compound & functional & remark & p-type Schottky barrier [eV] \\
\hline
interface between crystalline Nb3MoN4 and a-ZrO2 & r²SCAN with HSE06 band edges & a learned potential made the glass; doubtful & 4.203 \\